Computed values

1. tetragonal TiS2 [I4_1/amd], Ga at the Ti position (Ga_Ti), substituted fraction x = 1/8: vdW-DF-cx (remark: doubtful: it includes the strain energy of another functional's geometry) ΔE_sub 3.52 eV
2. Ca2SnO4 [Pbam], (100) surface, 14.3 Å film: PBEsol theoretical energy band gap 1.85 eV [experimental value: bulk Ca2SnO4 (Pbam): band gap = 5.05 eV]
3. Sc2S3 [Fddd], (001) surface, 5.5 Å film: r2SCAN+D3(BJ) electron affinity (EA) 3.72 eV
4. rhombohedral KClF6 [R-3], Se at the Cl position (Se_Cl), substituted fraction x = 1/4: HSE06 (remark: doubtful: it includes the strain energy of another functional's geometry) ΔE_sub -7.09 eV
5. monoclinic Bi2O2Se [C2/c], (1 0 0) slab, 4.1 Å thick film: HISS+SOC theoretical energy band gap 2.64 eV
6. VNi14Ga [P4/mmm], neutral Ni vacancy (site 3 of 5), 32-atom cell, from the pure elements: r2SCAN+rVV10 (remark: doubtful: it includes the strain energy of another functional's geometry) formation energy 1.95 eV
7. tetragonal HfFeNiSi2 [I-4m2]: LDA average DOS within approximately ±0.4 eV of the Fermi level 0.625 states/eV per atom
8. LaAgSeTe [P21/c], neutral Te-on-Se antisite, 32-atom cell: DD-PBE0 theoretical largest gap near E_F 1.112 eV, theoretical highest occupied to lowest unoccupied eigenvalue gap 1.112 eV
9. rhombohedral KYIn2Cl6 [R3]: PBEsol theoretical largest gap near E_F 3.586 eV, theoretical highest occupied to lowest unoccupied eigenvalue gap 3.586 eV
10. tetragonal Zr12PdIn3 [P4/mmm], Ti at the Zr position (Ti_Zr) (site 3 of 5), 8.33% Ti doping: HSE06 average DOS within approximately ±0.4 eV of the Fermi level 0.823 states/eV per atom
11. tetragonal Ag4SiO4 [P4_2/n], Cr at the Si position (Cr_Si), substituted fraction x = 1/4: r2SCAN total spin magnetic moment of the cell 2 Bohr magnetons, highest spin moment of any atom 1.534 Bohr magnetons
12. orthorhombic TlBr [Cmcm], two-dimensional structure, 1-layer: HSE06 ionisation energy 5.72 eV
13. CaPdCuGa [R3m], (11-20) surface, 4.3 Å film: r2SCAN average DOS within approximately ±0.2 eV of the Fermi level 0.266 states/eV per atom
14. monoclinic ordered Rb0.2Na0.8I [C2/m], (0 1 0) slab, 9.3 Å thick film: HSE06 mean nearest-neighbour distance 3.137 Å, film thickness measured between the outermost atomic centers 7.685 Å, shortest interatomic contact 3.011 Å
15. tetragonal ordered Mg0.4Zn0.6Se [I-4m2]: PET-MAD-S 1.6 (machine-learned potential) bulk modulus K 55 GPa
16. tetragonal ordered Sn0.375Si0.625 [P-4m2], Al at the Sn position (Al_Sn) (site 2 of 2), substituted fraction x = 1/12: HSE06 theoretical largest gap near E_F 0.632 eV, theoretical highest occupied to lowest unoccupied eigenvalue gap 0.000 eV
17. orthorhombic Ta2Pd [Fmmm], (0 1 0) slab, 12.8 Å thick film: optB88-vdW average DOS within approximately ±0.2 eV of the Fermi level 0.840 states/eV per atom
18. trigonal Ca6Cu2Au [P-31m]: r2SCAN volume per atom 33.1 A^3/atom
19. Ti3AlC [Pm-3m], Ga substituting for Ti, 1 in 24: r2SCAN+SOC ΔE_sub 2.02 eV
20. monoclinic Rb5H3Cl2 [C2/m], (0 1 0) slab, 8.7 Å thick film: r2SCAN+D4 (remark: doubtful: the cells may differ in a second way, such as a distortion that only some of them made, so their differences needn't come from the stated change) electron affinity (EA) 0.43 eV
21. monoclinic Pb2TeO5 [C2/m]: PBEsol transverse elastic wave velocity in the polycrystal 1.337 km s⁻¹, Debye temperature (elastic) 172.8 K
22. BaMn2Bi2 [P21/m]: PBEsol (remark: not the ground state) bulk modulus K 42 GPa
23. tetragonal Nb2RuSi2 [P4/mbm]: PET-MAD-S 1.6 (machine-learned potential) bulk modulus K 195 GPa
24. triclinic CrZnSF5 [P1], neutral O interstitial (O_i), 32 atoms/cell: HSE06 greatest distance moved by any host atom 0.495 Å